compound & symmetry & system & method & remark & result \\
\hline
Ti6TaRu7 & R-3 & - & DFT (r2SCAN) & - & total magnetic moment per atom 0.00 μB per atom \\
K2Pt2V2OS7 & Pmn21 & - & r2SCAN+rVV10 & - & calculated electronic band gap 1.46 eV \\
HfScLi2N3 & R3m & - & DFT (r2SCAN) & - & V/N 10.4 Å3/atom \\
AlPt5Zr & P4/mmm & - & DFT-PBEsol & - & average energy of a set of vacancies 1.91 eV \\
Hg10GeTcSe4S8 & P1 & - & r2SCAN+rVV10 & - & site magnetic moment (max.) 2.99 Bohr magnetons; energetic preference for ferromagnetism over the lowest-lying alternative ordering -17 meV per magnetic atom \\
Sn3Nb8C6 & P-6m2 & (0001) surface plane & r2SCAN+rVV10 & - & surface energy γ 0.44 J m-2 \\
CuSb31O48 & P1 & - & r2SCANh & - & formation energy -1.35 eV atom⁻¹ \\
CuPdZr4Ge4P2S2 & P-4m2 & - & DFT (r2SCAN) & - & formation energy -1.03 eV atom⁻¹ \\
InNa5O4 & Pmmn & - & hybrid DFT (HSE06) & - & formation energy -1.41 eV atom⁻¹ \\
Nb2BaO4 & Pbcm & gap: HSE06, wavelength: 589, thickness: 500 & r2SCAN with independent particles and HSE06's gap, where absorption reaches 1 per μm & by direct transitions alone, 0.13 eV above the indirect gap & photon energy at which the absorption coefficient reaches 1 μm⁻¹ 1.59 eV \\
Mn18Al27Si8 & P4mm & no spin & DFT (r2SCAN) & - & formation energy -0.12 eV atom⁻¹ \\
Hf4Zr12C15 & Im-3m & - & DFT (r2SCAN) & - & V/N 13.3 Å3/atom \\
AgIr2As2Cl & I4/mmm & - & DFT (r2SCAN) & - & total magnetic moment per atom 0.00 μB per atom \\
Ag2Mg10La & Fmmm & - & DFT (r2SCAN) & - & V/N 22.6 Å3/atom \\
BPH & P-3m1 & Si-for-P substitution & the study of a defect (r2SCAN+rVV10, against HSE06's band edges) & - & defect formation energy at mid-gap under the most favorable growth conditions 0.71 eV \\
Zn3Ni2La & Pnma & (101) surface plane & RPBE & on (101), next to La, Ni and Zn & dissociation barrier of adsorbed N2 (RPBE) 1.83 eV; dissociative adsorption barrier of gas-phase N2 (RPBE) 1.50 eV; RPBE dissociative adsorption energy of N2 (adjacent fragments) -0.11 eV; DFT-RPBE transition state energy for dissociative chemisorption of N2 1.5 eV \\
HfAl2Ge & I4/mmm & (001) surface & DFT-PBEsol & - & surface energy γ 1.36 J m-2 \\
Zr8O15 & Pmm2 & - & DFT (r2SCAN) & - & electronic dielectric permittivity ε_el (r2SCAN meta-GGA) 6.16 \\
Sc3B4Br & R-3m & - & DFT (r2SCAN) & - & formation energy -0.94 eV atom⁻¹ \\
Co5Mn2Si12 & I4/mmm & neutral Mn-site vacancy & DFT (r2SCAN) & - & change in total cell magnetization due to one vacancy 2.96 Bohr magnetons \\
Cs2RbBi2Ta3O12 & P21/m & - & r2SCAN+rVV10, harmonic & - & lowest Γ-point optical phonon frequency (r2SCAN, negative if imaginary) 15 cm⁻¹; highest zone-centre mode frequency from r²SCAN, neglecting LO–TO splitting 907 cm⁻¹; lowest r2SCAN phonon frequency at zone-boundary points q = G/2 (negative if imaginary) 1 cm⁻¹; frequency of the most unstable phonon mode from r2SCAN (negative, or 0 if all modes are stable) 0 cm⁻¹; highest r2SCAN phonon frequency 907 cm⁻¹; phonon DOS centroid (r2SCAN) 298 cm⁻¹ \\
RuAlSb & Cmce & neutral Al vacancy & r2SCAN+rVV10 & - & change in total cell magnetization due to one vacancy 0.00 Bohr magnetons \\
Bi2ZnO4 & Pnma & - & r2SCAN+rVV10 & - & V/N 15.7 Å3/atom \\
VMg2F6 & P4_2/mnm & (110) surface plane & r2SCAN+U & - & ionization energy 4.48 eV \\